rhombohedral Cr2LiAsO6 (R3) was studied in r²SCAN+U shifted to the HSE06 gap, where its n(0) equals 2.05, its clamped-ion dielectric permittivity ε(∞) equals 4.21, its refractive index at 589 nm equals 2.10, its optical anisotropy Δn in the long-wavelength limit equals 0.005, its birefringence (λ = 589 nm) equals 0.009 and its νd equals 31.
Within r²SCAN+rVV10, orthorhombic Rb2S3 (dirubidium trisulfide) (Cmc21) is found to have an electron density-of-states effective mass of 0.92 m_e, a 300 K effective density of conduction-band states NC of 2.2e+19 per cm³, a spacing of the two lowest CBs of 1.13 eV, a hole effective mass mp* of 4.5 m_e, a valence-band density-of-states effective mass of 6.2 m_e and a 300 K effective density of valence-band states NV of 3.9e+20 per cm³.
HoCo2Si2 (I4/mmm) was studied in DFT-r2SCAN, where its density of states at the Fermi level equals 0.42 per eV per atom.
tetragonal Cu2CaO2 (I41/amd) was studied in DFT-r2SCAN, where its electric field gradient Vzz at Ca equals -5.76 ×10²¹ V/m², its η of the EFG at Ca equals 0.00, its size of the Ca NMR quadrupolar coupling CQ equals 5.68 MHz, its highest nuclear quadrupole resonance frequency of calcium equals 1.22 MHz, its electric field gradient Vzz at Cu equals -9.54 ×10²¹ V/m² and its η of the EFG at Cu equals 0.47.
Within DFT-r2SCAN, hexagonal Mn6CaP4 (P-6m2) is found to have a bare intraband plasma frequency ħω_p of 2.17 eV, a lowest plasmon energy of 18.39 eV, a solar absorptance of an opaque sample of 51 %, a fraction of daylight transmitted by a 10-nm-thick film of 29 % and an avg. Im ε_inter for λ from 800 to 2500 nm of 26.
monoclinic CrMn2O5 (P2/c) was studied in r²SCAN+U, where its electron density-of-states effective mass equals 2.2 m_e, its 300 K effective density of conduction-band states NC equals 8.1e+19 per cm³, its energy of the next same-spin conduction band above the lowest conduction band equals 0.02 eV, its energy separation to the opposite-spin conduction band minimum equals 1.37 eV, its hole effective mass mp* equals 4.3 m_e and its valence-band density-of-states effective mass equals 3.3 m_e.
Within r²SCAN+U, cubic MnSO4 (manganous sulfate) (F-43m) is found to have a mean Bader basin volume V_Bader of Mn of 12.9 Å^3, a mean Bader basin volume V_Bader of S of 3.4 Å^3 and a mean Bader basin volume V_Bader of O of 18.2 Å^3.
monoclinic C13H21NO4S (C2) was studied in r²SCAN+rVV10 shifted to the HSE06 gap, where its principal index of refraction at λ = 589 nm with vibration direction 51° from c equals 1.65, its refractive index for 589 nm light polarised at an angle of 25° to the a-axis equals 1.65 and its nb(589 nm) equals 1.66.
Within r²SCAN+rVV10, tetragonal BiFr4SbCl12 (P4/mmm) is found to have a volume per atom of 32.2 Å³/atom.
Within DFT-r2SCAN, monoclinic AlInAu3 (P21/m) is found to have a bulk modulus B0 of 88 GPa.
Ni2Pd4Cu3 (C2/m) was studied in DFT-r2SCAN, where its NN Ni–Pd separation equals 2.53 Å, its NN Pd–Cu separation equals 2.56 Å and its NN Ni–Cu separation equals 2.57 Å.
trigonal RhInRb2O4 (P-3m1) was studied in DFT-r2SCAN, where its per-atom electron population of the occupied Rh(4d) states equals 7.4, its occupied Rh 4d band center relative to the valence band maximum equals -2.25 eV, its per-atom electron population of the occupied O(2p) states equals 5.0 and its occupied O 2p band center relative to the valence band maximum equals -3.39 eV.